Calculations on Cs2NiTe2 [Pbam] (temperature: 600, doping: 21) with r2SCAN yield an n-type Fermi surface complexity factor Nv*K* (10²¹ cm⁻³, 600 K) of 4.1, a thermoelectric power factor (PF) anisotropy ratio, best/worst axis, with electron doping optimized for the best axis (T = 600 K) of 123.6, a Nv*K* at 600 K for a hole density of 10²¹ cm⁻³ of 1.2 and a p-type PF_best/PF_worst at 600 K and the optimal doping for the best axis of 47.3.